According to LDA + Landauer transport, the nickel-containing Σ = 3 (112)[1-10] symmetrical tilt boundary in face-centred cubic Rh (substituted for Rh, areal solute concentration 5.65 atoms/nm²) (remark: the same calculation in r2SCAN missed its lab check on pure metals' clean boundaries; the functionals differ widely on the added resistance; what a magnetic solute adds depends strongly on the functional; the functionals differ on the solute's moment; may not be converged; its magnetic state is unsure) has an additional specific resistance due to the solute of -0.013 fΩ m², an AR of 0.371 fΩ m², an average electron reflection coefficient of 46.0 % and a conductance per area from the Landauer formula of 1.242 ×10¹⁵ S/m².

At the DD-RSH-CAM level, barium-site iridium in rhombohedral barium titanium oxide (R3m, #160) shows a dNN(Ir–O) at q = -1 of 2.04 angstrom and a displacement of Ir from the lattice site in charge state -1 of 1.67 angstrom.

According to ωB97M-V//ωB97X-D3(BJ), the encounter complex of MoF5 and (CH3)2NNH2 in the gas-phase protolysis yielding Mo(CH3N(CH3)NH)F4 and HF (spin doublet) (remark: not checked against measurements) has an enthalpy minus the summed enthalpies of the isolated reactants, all at 298 K of -149.5 kJ/mol.

At the PBEsol on HSE06 geometries level, Sc on Ga's site next to interstitial F in wurtzite GaN (P63mc) (charge 0, spin 1/2, about Cs symmetry, nucleus: N with 4 Ga at 1.93 to 1.96 Å, 2.77 Å from the atom with the most spin) (remark: this charge is never the stable one) shows a ¹⁴N isotropic hyperfine coupling constant of 11.9 MHz, a ¹⁴N anisotropic hyperfine constant b (A∥ = a + 2b) of 4.78 MHz, a ¹⁴N nuclear quadrupole coupling constant of 0.18 MHz and a Voronoi atomic spin population ρ of 0.092 electrons.

According to r2SCAN-D4//ωB97X-D3(BJ), the gas-phase protonolysis of CpRh(butadiene) by HI, giving Rh(CH2CHCHCH2)I and CpH (remark: the same calculation in ωB97M-V missed its lab check on transition metals' reaction enthalpies) has a H(products) − H(reactants) at 298 K of 63.5 kJ/mol.

According to PBEsol, Zn substituting for Al at the Σ3 (111)[1-10] symmetric tilt grain boundary in CsCl-type IrAl (one solute atom per 0.62 nm²) (remark: not checked against measurements) has a segregation energy at the most stable site, relative to a substitutional site in bulk IrAl (negative = favorable segregation) of 0.29 eV.

At the r2SCAN level, an O atom (bonded to 4 Zn; 2.93 Å from the defect) at an O vacancy with one H 2.3 Å away (charge -1; as H on metal; the missing O was bonded to 1 In and 4 Zn; the metals nearest to the vacant site are Zn at 1.5 Å, Zn at 1.7 Å, Zn at 2.0 Å, Zn at 2.4 Å and In at 2.4 Å) in In-Zn-O in the amorphous phase (In:Zn at. ratio 1:5) (remark: such values missed their lab check; a learned potential made the glass; it may ionize in a larger cell; metals trap two of the electrons, and in HSE06 such forms are almost never as stable as charge +1; the sign means little, as η is near 1) shows a ¹⁷O quadrupole coupling C_Q (eQV_zz/h) of -2.94 MHz and a quadrupolar asymmetry parameter ηQ of 0.93.

At the HSE06 level, vanadium diffusing interstitially in cubic yttrium(III) oxide (Ia-3, #206) (path: the lowest for long-range travel, charge +2) (remark: the supercell may bias an open shell's anisotropy; not checked against measurements) shows a lowest eigenvalue of the saddle-point elastic dipole tensor relative to the orientation-averaged ground state (positive for lattice expansion) of -4.2 eV, a middle principal value of the elastic dipole difference between the transition state and the orientational average of the ground state, positive for expansion of 7.2 eV and a highest principal value of the activation elastic dipole tensor (saddle point minus orientation-averaged ground state, positive for expansion) of 10.4 eV.

According to DD-RSH-CAM, titanium-site erbium in macedonite (lead titanium oxide) (remark: this method missed its lab check on levels) has a no-phonon line energy for electron trapping by the defect in charge state 0 of 3.38 eV, a dFC (electron capture, initial charge state 0) of 0.88 eV, a ⟨ħω⟩ (e⁻ capture, initial q = 0) of 48 meV, a lower limit of the Huang-Rhys parameter for electron capture at q = 0 of 18.1, a classical nonradiative multiphonon (NMP) barrier for electron capture in charge state 0 of 1.79 eV and a peak emission energy Eem for electron capture at charge 0 (if radiative) of 2.50 eV.

At the r2SCAN+rVV10 with PBEsol's Born charges and ε∞ level, perovskite BaZrO3 with 2 Nb for Zr and 1 Ba vacancy in 8 formula units (lowest arrangement found, stress-free, space group R-3m, pseudocubic axes a ≤ b ≤ c, single domain at 0 K and fixed strain) (remark: this method missed its lab check) shows an average static permittivity ⟨εs⟩ of 77.1, a static dielectric tensor component εaa of 77.1, a static permittivity in the b direction of 77.1 and an εc(0) of 77.1.

At the LAK + Landauer transport level, Mg at the (20-21)[1-210] symmetric tilt grain boundary in hcp Ru (substituting for Ru, 1.39 solute atoms per nm²) (remark: the same calculation in r2SCAN missed its lab check on pure metals' clean boundaries; may not be converged) shows an additional specific resistance due to the solute of 0.1 fΩ m², an AR of 0.566 fΩ m², an average electron reflection coefficient of 46.0 % and a conductance per area from the Landauer formula of 0.8123 ×10¹⁵ S/m².

According to r2SCAN, O_i close to the Si(001)–Al2O3 boundary (0.6 Å into the Si from interface 2, the lower (001) face of Si against Al2O3, bonded to 2 Si at charge 0, bonded to 2 Al at charge -2, Fermi level at the VBM of Si, against O2 molecules) (remark: one site in one model; not converged with the cell's size; not checked against measurements) has an E_f (q = 0) of -3.72 eV.

At the HSE06 on r2SCAN geometries level, 3C-SiC (F-43m) with B on 3.7% of the C sites (1.8×10²¹ cm⁻³) (periodic array of neutral dopants, at the undoped r2SCAN lattice, no spin-orbit coupling) (remark: not checked against measurements; unreliable, as the coarse k-mesh may polarize the carriers falsely; its carriers are neither clearly free nor bound) shows a minority-spin CBM minus majority-spin CBM of 0.008 eV.

According to HSE06 at r2SCAN's lattice, lithium in an interstitial position paired with arsenic-site carbon in gallium(III) arsenide (charge 0, C3v symmetry, local vibrational mode: the 3rd highest of 4, 2-fold degenerate) has a harmonic vibrational frequency (64-site supercell, single k-point) of 421 1/cm.

At the r2SCAN+rVV10 level, a gain peak (mostly the O-H stretch of hydrogen-bonded OH bonded to Si) in the infrared difference spectrum (after less before, reacting groups only, field normal to the surface, 20 cm-1 line width) of the step O-H* + HfCp(NMe2)3 → O-Hf(NMe2)3* + CpH on α-cristobalite SiO2(101) surface with 4.9 single silanol groups per nm² (lateral cell size 1.6 nm²) (remark: not checked against measurements; the product may have lower forms) shows an increase in IIR per cell, reported as one line of the same peak amplitude of 670 km/mol.

According to r2SCAN, a Zn atom (bonded to 4 O; 3.38 Å from the defect) at interstitial H (charge -1; as H on metal; nearest metals Zn at 1.7 Å, Ga at 1.8 Å, Ga at 2.7 Å, Zn at 2.8 Å and Zn at 3.0 Å) in Ga-Zn-O in the amorphous phase (Ga:Zn at. ratio 1:2) (remark: such values missed their lab check; a learned potential made the glass; usually not the lowest form at this charge; includes a lasting rearrangement of the glass) has a ⁶⁷Zn C_Q of 14.9 MHz and a quadrupolar asymmetry parameter ηQ of 0.80.